LuScNb2Si2 in Ima2 | PBEsol | theoretical electronic band gap: 0.0 eV
Pd2Ni3Rh in P4/mmm | MACE-MPA-0 (machine-learned potential) | compression modulus: 187 GPa
VIr3 in I4/mmm | PBEsol | electronic density of states near the Fermi level (within about 0.2 eV): 0.740 states/eV per atom | avg. Fermi velocity v_F: 4.172 10⁵ m/s | modulus of rigidity (Hill average): 213.5 GPa | E_VRH: 532.3 GPa | second-order elastic constant C11: 546.3 GPa | second-order elastic constant C12: 271.7 GPa
AuK2 in P6/mmm, in the unit cell of K2Cu | AM05 | second-order elastic constant C44: 1.85 GPa